DFT results

moganite (SiO2) (space group C2/c, monoclinic) (+1.6% equibiaxial strain in (010)) was studied in r2SCAN, where its largest O–ligand distance in the first coordination shell equals 1.623 Å and its strain perpendicular to the (010) plane equals 0.107 %.
Bi2O2S (space group Pnnm, orthorhombic) was studied in HSE06, where its largest O–ligand distance in the first coordination shell equals 2.432 Å.
Within HSE06+D3, POF (space group P21, monoclinic) ([001] axis strained uniaxially by +1.2%) is found to have a largest O–ligand distance in the first coordination shell of 1.642 Å.
B2S2O9 (space group C2) (+1.5% biaxial strain in the (001) plane) was studied in HSE06+D3, where its largest O–ligand distance in the first coordination shell equals 1.515 Å and its strain perpendicular to the (001) plane equals -1.006 %.
α-O (space group C2/m, monoclinic) (at 4.5 gigapascals) was studied in HSE06+D3, where its largest O–ligand distance in the first coordination shell equals 1.207 Å and its volume change equals -29.69 %.
Within HSE06+D3, CO2 (space group Pnma, orthorhombic) (at 1 gigapascals) is found to have a largest O–ligand distance in the first coordination shell of 1.162 Å and a volume change of -9.716 %.
Within HSE06+D3, C11H13ClN2O (space group P-1) (+1% uniaxial strain along [100]) is found to have a largest O–ligand distance in the first coordination shell of 1.004 Å.
Hf2ZrO (space group Cc) (+0.5% biaxial strain in the (001) plane) was studied in r2SCAN, where its largest O–ligand distance in the first coordination shell equals 2.279 Å and its strain perpendicular to the (001) plane equals -0.351 %.
Within r2SCAN, orthorhombic LaTiO3 is found to have a largest O–ligand distance in the first coordination shell of 2.019 Å.
KOsOCl4 (space group C2/m, monoclinic) ([010] axis strained uniaxially by +1.6%) was studied in r2SCAN+D3(BJ), where its largest O–ligand distance in the first coordination shell equals 1.883 Å and its avg. transverse strain ε_T equals -0.521 %.
Within HSE06, Nb2MoO8 (space group Cmm2, orthorhombic) is found to have a largest O–ligand distance in the first coordination shell of 2.208 Å.
BaVAs2O8 (space group C2/m, monoclinic) (at 15 gigapascals) was studied in r2SCAN, where its largest O–ligand distance in the first coordination shell equals 1.910 Å and its volume change equals -17.48 %.
Within r2SCAN, Ba4NiBiO8 (space group Cmmm, orthorhombic) ([001] axis strained uniaxially by +4.5%) is found to have a largest O–ligand distance in the first coordination shell of 2.167 Å and an avg. transverse strain ε_T of -1.010 %.
Within HSE06+D3, C10H10O2S2 (space group C2/c, monoclinic) (-1.5% equibiaxial strain in (010)) is found to have a largest O–ligand distance in the first coordination shell of 1.420 Å and a strain perpendicular to the (010) plane of 1.961 %.
Within HSE06+D3, PNO2F6 (space group C2/m, monoclinic) (at 1 gigapascals) is found to have a largest O–ligand distance in the first coordination shell of 1.122 Å and a volume change of -4.253 %.
SrHfO3 (space group Cmcm) (+1% uniaxial strain along [100]) was studied in HSE06, where its largest O–ligand distance in the first coordination shell equals 2.075 Å and its avg. transverse strain ε_T equals -0.196 %.
Within r2SCAN+D3(BJ), C2H4O2SSe (space group Pc) (at 1.5 GPa) is found to have a largest O–ligand distance in the first coordination shell of 1.448 Å and a volume change of -7.303 %.
Within r2SCAN+D3(BJ), CH3F2NOS (space group P-1, triclinic) is found to have a largest O–ligand distance in the first coordination shell of 1.415 Å.
Gd2S3-type Y2O3 (space group Pnma, orthorhombic) (at 2.5 gigapascals) was studied in HSE06, where its largest O–ligand distance in the first coordination shell equals 2.645 Å and its volume change equals -1.592 %.
CdMgZn3O5 (space group P1, triclinic) ([010] axis strained uniaxially by -1.2%) was studied in HSE06, where its largest O–ligand distance in the first coordination shell equals 2.195 Å and its avg. transverse strain ε_T equals 0.431 %.
Within HSE06, beta-WO3 (space group Pbcn, orthorhombic) is found to have a largest O–ligand distance in the first coordination shell of 2.033 Å.
Within HSE06+D3, C6H8N2O2 (space group P21/c, monoclinic) (+2% equibiaxial strain in (010)) is found to have a largest O–ligand distance in the first coordination shell of 1.286 Å and a strain perpendicular to the (010) plane of -0.519 %.
CaZn2O3 (space group Immm, orthorhombic) (at 20 gigapascals) was studied in HSE06, where its largest O–ligand distance in the first coordination shell equals 2.035 Å and its volume change equals -11.27 %.
C26H17F2NO4 (space group P-1, triclinic) (at 6 gigapascals) was studied in rVV10, where its largest O–ligand distance in the first coordination shell equals 1.458 Å and its volume change equals -18.56 %.
SrV10O15 (space group Cmce, orthorhombic) was studied in PBEsol, where its largest O–ligand distance in the first coordination shell equals 2.166 Å.
CuNCO (space group Cm) (+2.4% uniaxial strain along [010]) was studied in r2SCAN, where its largest O–ligand distance in the first coordination shell equals 1.194 Å.
PbC2O4 (space group C2/c, monoclinic) (-0.8% equibiaxial strain in (010)) was studied in r2SCAN+rVV10, where its largest O–ligand distance in the first coordination shell equals 1.266 Å and its strain perpendicular to the (010) plane equals 0.840 %.
RbKC2O2 (space group Cmcm, orthorhombic) ([010] axis strained uniaxially by +3%) was studied in HSE06, where its largest O–ligand distance in the first coordination shell equals 1.303 Å and its avg. transverse strain ε_T equals -0.388 %.
RuO2 (space group C2/m, monoclinic) (+0.5% equibiaxial strain in (001)) was studied in r2SCAN, where its largest O–ligand distance in the first coordination shell equals 2.001 Å and its strain perpendicular to the (001) plane equals -0.772 %.
Mg2V2O7 (space group P-1) (+1.5% biaxial strain in the (001) plane) was studied in HSE06, where its largest O–ligand distance in the first coordination shell equals 1.789 Å and its strain perpendicular to the (001) plane equals -1.720 %.
Within rVV10, C22H12N2O2S (space group P-1) (at 4 GPa) is found to have a largest O–ligand distance in the first coordination shell of 1.456 Å and a volume change of -14.55 %.
BaTi2O5 (space group Pnma, orthorhombic) (+0.75% equibiaxial strain in (100)) was studied in r2SCAN, where its largest O–ligand distance in the first coordination shell equals 2.016 Å and its strain perpendicular to the (100) plane equals -0.960 %.